Calculated properties

When NbTiMo2Te8 [Pmm2] is calculated with r2SCAN, the average DOS within approximately ±0.4 eV of the Fermi level is 0.581 states/eV per atom.
We ran PBEsol on Re1 S9 Te1 W1 [P3m1] (remark: doubtful: the average over energy may be far from the value at the Fermi level itself, and can even change the other way) and found that its average DOS within approximately ±0.4 eV of the Fermi level is 0.475 states/eV per atom.
When Al4 Ge3 Si1 Y4 [Amm2] (+1% biaxial strain in the (001) plane) is calculated with PBEsol, the average DOS within approximately ±0.4 eV of the Fermi level is 0.310 states/eV per atom, the energy relative to the unstrained structure is 2.100 meV atom⁻¹ and the mean in-plane stress (negative in compression) is 1.767 GPa.
When ordered Zr0.125Hf0.875Si [Pmmm] is calculated with r2SCAN, the average DOS within approximately ±0.4 eV of the Fermi level is 0.462 states/eV per atom.
When As3 Cl1 I2 Sn6 [C2/m] (at 0.5 GPa) is calculated with r2SCAN, the average DOS within approximately ±0.4 eV of the Fermi level is 0.111 states/eV per atom.
When TiTaW2Co12 intermetallic [Amm2] (+1.5% biaxial strain in the (001) plane) is calculated with PBEsol, the average DOS within approximately ±0.4 eV of the Fermi level is 1.003 states/eV per atom and the mean in-plane stress (negative in compression) is 8.255 GPa.
We ran PBEsol on ordered Ta0.5Nb0.5C [P-6] (on the lattice of TaNbN2) and found that its average DOS within approximately ±0.4 eV of the Fermi level is 0.571 states/eV per atom.
When ordered Ge0.5Si4.5C [Pm] (+1% uniaxial strain along [100]) is calculated with PBEsol, the average DOS within approximately ±0.4 eV of the Fermi level is 0.107 states/eV per atom, the energy relative to the unstrained structure is 0.683 meV atom⁻¹ and the axial stress under uniaxial loading (tensile positive) is 1.378 GPa.